Calculated properties

formula & space group & system & functional & remark & result \\
\hline
Sn$_{3}$HfS$_{8}$ & R$\bar{3}$m & - & DFT-PBE & - & density 4.494 g/cm³; mean distance to the nearest neighbour 2.588 Å; lattice constant a 7.471 Å; lattice constant c 18.14 Å; mean distance from the Hf site to its 6 nearest neighbours 2.582 Å \\
GaIn$_{5}$P$_{6}$ & P3m1 & uniaxial [0001] strain of -1.5% & DFT-PBEsol & - & lattice constant a 4.121 Å; lattice constant c 19.83 Å; density 4.722 g/cm³; mean distance to the nearest neighbour 2.488 Å; shortest distance from Ga to its first shell of neighbours 2.340 Å; longest distance from Ga to its first shell of neighbours 2.468 Å \\
NbMoN2 & P-3m1 & - & AM05 & - & energy of formation -1.05 eV/atom \\
PtCoFe$_{2}$B$_{2}$ & Fmm2 & - & DFT-r2SCAN & - & net moment 1.05 μB/atom \\
Fe$_{2}$VTa & P4/mmm & - & PET-OMat-S (machine-learned potential) & - & bulk modulus 211 GPa \\
Fe9Cu3C5 & P-62m & - & DFT-PBE & - & net moment 0.72 μB/atom \\
NaSi & C2/c & - & vdW-DF-cx & - & energy of formation -0.02 eV/atom \\
Nb$_{2}$Se$_{3}$Te & P$\bar{6}$m2 & 15% unlike-species pairs, P3m1 ordering & SevenNet-0 (machine-learned potential) & doubtful: it includes the strain energy of another functional's geometry & energy of formation -0.74 eV/atom \\